Computed values

Within DFT-HSE06, HfTiGe2C4 in P3m1 is found to have a bulk modulus K of 169 GPa.
monoclinic ordered CdPbSe<sub>0.5</sub>S<sub>1.5</sub> in #5 was studied in DFT-PBEsol, where its bulk modulus K equals 63 GPa.
rocksaline MgMoN<sub>2</sub> was studied in DFT-r2SCAN, where its bulk modulus K equals 266 GPa.
Within DFT-PBEsol, Mo5Ru3 in P4/mmm is found to have a bulk modulus K of 282 GPa.
tetragonal CuInSnS<sub>4</sub> (copper indium tin sulfide) in #82 was studied in DFT-PBEsol, where its bulk modulus K equals 35 GPa.
Within PET-MAD-S 1.6 (machine-learned potential), rhombohedral Hf<sub>2</sub>TiN<sub>2</sub> (hafnium titanium nitride) in #166 is found to have a bulk modulus K of 189 GPa.
Within DFT-HSE06, In4LaY in F-43m is found to have a bulk modulus K of 62 GPa.
Within SevenNet-0 (machine-learned potential), cubic Ca<sub>3</sub>AlO (calcium aluminum oxide) in #221 is found to have a bulk modulus K of 60 GPa.
Within DFT-PBEsol, monoclinic V<sub>4</sub>CrFe<sub>3</sub> intermetallic in #5 is found to have a bulk modulus K of 250 GPa.
Within DFT-HSE06, trigonal Ga<sub>2</sub>AlN<sub>2</sub>P in #156 is found to have a bulk modulus K of 143 GPa.
Within MACE-MPA-0 (machine-learned potential), tetragonal KBaSc<sub>2</sub>O<sub>6</sub> (potassium barium scandium oxide) in #123 is found to have a bulk modulus K of 104 GPa.
Ti4C2PS in P-6m2 was studied in SevenNet-l3i5 (machine-learned potential), where its bulk modulus K equals 172 GPa.
NiAu7 in Fm-3m was studied in DFT-PBEsol, where its bulk modulus K equals 180 GPa.
Within DFT-r2SCAN, pyrite-type MgTe<sub>2</sub> is found to have a bulk modulus K of 42 GPa.
trigonal PdInNiSn<sub>2</sub> intermetallic in #156 was studied in HISS, where its bulk modulus K equals 100 GPa.
Within MACE-MPA-0 (machine-learned potential), rhombohedral ordered Cd<sub>0.2</sub>Hg<sub>0.8</sub>Se<sub>0.4</sub>Te<sub>0.6</sub> in #160 is found to have a bulk modulus K of 37 GPa.